First-principles data

Cu (111), bare, reaction C4H10N* → C4H9* + HN* at a full inhibitor layer of butylamine (bound by BuNH2 → C4H10N* + ½ H2; 6.1 per nm²), in-plane cell area 1.48 nm² / r2SCAN+rVV10 (remark: this method missed its lab check on layers' densities and losses; the products may lie far above their lowest places) / reaction energy excluding product desorption 1.51 eV
clean (10-10) surface of AlN, reaction H2O(g) → OH* + H* (dissociative adsorption; OH goes to the Al atom and H to the N atom) at two top atoms that surface each other across a trough (bare Al and bare N), in-plane supercell area 1.23 nm² / RPBE//r2SCAN+rVV10 (remark: not checked against measurements) / reaction energy relative to the separated reactants -2.28 eV
amorphous Al2O3 with 7.2 OH per nm², reaction Zr(NMe2)4 → Zr(NMe2)3* + NMe2* (Zr(NMe2)4 = tetrakis(dimethylamido)zirconium), 1.11 nm² cell / HSE06-D3(BJ)//r2SCAN+rVV10 (remark: not checked against measurements; one patch of a glass that a learned potential made; other bonds change too; the slab has a lower form) / ΔE, separated reactants → adsorbed products, annealed surface -1.40 eV
elementary step MoCl3* → MoCl2* + Cl* on Si-terminated MoSi2(10-11) (hexagonal phase) / rev-vdW-DF2 (remark: this method puts whole depositions too far uphill; the surface itself rearranges; a bond is so stretched that an adsorbate may be little more than its pieces) / energy of reaction with all species adsorbed separately -0.58 eV
amorphous Si3N4 with 4.3 NH2 and 4.3 NH per 100 Å² of surface, reaction [C2H3O2]* + MoCl5 → Cl* + [C2H3O2]MoCl4 at a full inhibitor layer of acetic acid (bound by AcOH + NH2* → C2H3O2* + NH3; 4.3 per nm²), in-plane cell area 1.16 nm² / HSE06-D3(BJ)//r2SCAN+rVV10 (remark: not checked against measurements; its edge-sharing tetrahedra may be unusually reactive; one patch of a glass that a learned potential made; the slab has a lower form) / reaction energy before product desorption, relative to the separated reactants -0.39 eV / reaction energy from the separated reactants to the separated products 0.06 eV
Br atom transfer from adsorbed SiBrCl3 to the Si-terminated Mo5Si3(110) surface, leaving SiCl3* / optB88-vdW//rev-vdW-DF2 (remark: not checked against measurements) / energy of reaction with all species adsorbed separately -1.73 eV
ring-opening reaction of cyclo[C(CCH)CCCHCH]* to adsorbed CHCC(C)CHCHC over Ir(211) / r2SCAN+rVV10//rev-vdW-DF2 (remark: not checked against measurements) / energy of reaction with all species adsorbed separately -0.42 eV
CH3CHCHC* dissociation to CH3CCHC* and H* on NiSi(010) with mixed Ni/Si termination (indexed with b < a < c) / optB88-vdW//rev-vdW-DF2 (remark: not checked against measurements) / energy of reaction with all species adsorbed separately 0.12 eV
the reaction CH2NH* → CH2N* + H* on Mo(110) / optB88-vdW//rev-vdW-DF2 (remark: not checked against measurements) / energy of reaction with all species adsorbed separately -0.64 eV
amorphous SiO2 with 4.1 OH per nm², reaction O-[C3H9Si]* + MoCl5 → O-MoCl4* + [C3H9Si]Cl at a full inhibitor layer of (dimethylamino)trimethylsilane (bound by SiMe3(NMe2) + H* → SiC3H9* + C2H7N; 2.8 per nm²), less one molecule per cell,, 1.45 nm² cell / optB88-vdW//r2SCAN+rVV10 (remark: not checked against measurements; one patch of a glass that a learned potential made; the slab has a lower form) / reaction energy before product desorption, relative to the separated reactants -0.42 eV / reaction energy from the separated reactants to the separated products 0.08 eV
TiN(111), with a full layer of O in the places of the next N, and H on one O in three, reaction O-H* + HfCp2Cl2 → O-Hf(C5H5)Cl2* + CpH (HfCp2Cl2 = dichlorobis(cyclopentadienyl)hafnium), 0.93 nm² cell / rev-vdW-DF2//r2SCAN+rVV10 (remark: not checked against measurements) / reaction energy before product desorption, relative to the separated reactants -1.20 eV / reaction energy from the separated reactants to the separated products -0.83 eV / reaction energy for desorption of the gaseous product 0.37 eV
amorphous MoO3 with 4.1 OH per nm² (a model of molybdenum's native oxide), reaction O-H* + Hf(NMe2)4 → O-Hf(NMe2)3* + HNMe2 (Hf(NMe2)4 = tetrakis(dimethylamido)hafnium) at a full inhibitor layer of (dimethylamino)trimethylsilane (bound by SiMe3(NMe2) + H* → SiC3H9* + C2H7N; 2.7 per nm²), 1.46 nm² cell / optB88-vdW//r2SCAN+rVV10 (remark: not checked against measurements; a surface atom is drawn up, over an unknown barrier; may be too low, as electrons probably enter the slab's coarsely sampled conduction band; one patch of a glass that a learned potential made) / reaction energy before product desorption, relative to the separated reactants -1.88 eV / reaction energy from the separated reactants to the separated products -1.00 eV
the reaction SiF2N(CH3)2* → N(CH3)2* + SiF2* on Si-terminated Mo3Si(110) / optB88-vdW//rev-vdW-DF2 (remark: not checked against measurements) / energy of reaction with all species adsorbed separately 0.70 eV
hydroxylated m-ZrO2(-111) with 4.5 bridging OH/nm², reaction aniline → NHPh* + H* (by N-H scission), in-plane cell area 1.33 nm² / HSE06-D3(BJ)//r2SCAN+rVV10 (remark: not checked against measurements) / reaction energy before product desorption, relative to the separated reactants -0.98 eV
the reaction C2H2* → CHC* + H* on Si-terminated PtSi(011) (axes b < a < c) / rev-vdW-DF2 (remark: not checked against measurements) / energy of reaction with all species adsorbed separately 0.66 eV
CH2N(ads) → HCN(ads) + H(ads) on Si-terminated IrSi(011) (axes b < a < c) / RPBE//rev-vdW-DF2 (remark: not checked against measurements) / energy of reaction with all species adsorbed separately 0.29 eV
a-HfO2 slab with 6.7 surface OH per nm², reaction O-H* + HfCp(OMe)3 → O-Hf(C5H5)(OMe)2* + MeOH (HfCp(OMe)3 = (cyclopentadienyl)trimethoxohafnium) at a full inhibitor layer of bis(dimethylamino)dimethylsilane (bound by SiMe2(NMe2)2 + H* → SiC4H12N* + C2H7N; 1.7 per nm²), in-plane cell area 1.19 nm² / HSE06-D3(BJ)//r2SCAN+rVV10 (remark: not checked against measurements; includes a rearrangement of the surface; one patch of a glass that a learned potential made) / reaction energy before product desorption, relative to the separated reactants -0.99 eV / reaction energy from the separated reactants to the separated products -0.36 eV
clean In2O3(111) surface of the bixbyite phase, ligand transfer O* + TiF4 → O-TiF3* + F*, which hands F to a top In atom (originally bonded to 5 O), 1.78 nm² slab cell / rev-vdW-DF2//r2SCAN+rVV10 (remark: not checked against measurements; the ligand ends on another atom) / reaction energy from the separated reactants to the product -1.20 eV / reaction energy relative to the separated reactants, at the most favorable site found -1.47 eV
the reaction COH* → OH* + C* on Si-terminated CoSi2(111) / rev-vdW-DF2 (remark: not checked against measurements; the surface itself rearranges) / energy of reaction with all species adsorbed separately -0.10 eV
Y2Si2O7 (amorphous), reaction Y-O + H2O → Y-OH + H-O of one molecule with one Y-O bond, for a single typical 2.19 Å bond, target Y 7-fold coordinated by O, leaving O attached to 1 Si and 2 Y at 108° and 141° to the bond / r2SCAN+rVV10 (remark: this method missed its lab check on reaction energies; a learned potential made the glass; other bonds change too; the search is unsure in glasses with a metal; the attacked bond doesn't fully break) / E(product) − E(empty glass) − E(free molecule) 0.20 eV
reaction SiBr* + H* → HBr* + Si* on Si-terminated TiSi(210) (axes b < c < a) / rev-vdW-DF2 (remark: not checked against measurements) / energy of reaction with all species adsorbed separately 1.03 eV
Si(100)-(2×1) surface with every surface dimer terminated by one F per atom, etch step (*Si)SiF3 → *SiF + SiF2(g) (SiF2 leaving; once the site has reacted with 2 F2), 1.18 nm² slab cell / ωB97M-V//r2SCAN+rVV10 (remark: r2SCAN+rVV10 missed its lab check on desorption) / overall reaction energy to the desorbed products 2.17 eV / desorption energy of the gaseous reaction product 0.28 eV
SiC (4H polytype, (0001) surface, one H bound to each top Si), reaction Si-H* + Ru(EtCp)2 → Si-Ru(EtCp)* + EtCpH (Ru(EtCp)2 = bis(ethylcyclopentadienyl)ruthenium), in-plane cell area 0.98 nm² / optB88-vdW//r2SCAN+rVV10 (remark: not checked against measurements; on the hexagonally stacked one of this polytype's two terraces; the gaseous product is hardly bound there) / reaction energy before product desorption, relative to the separated reactants 2.30 eV
surface reaction Al(CH3CH(CH2)CH3)3F(ads) → Al(CH3CH(CH2)CH3)3(ads) + F(ads) on Al3Ti(110) with Al termination / r2SCAN+rVV10//rev-vdW-DF2 (remark: this method puts whole depositions too far uphill) / energy of reaction with all species adsorbed separately 0.54 eV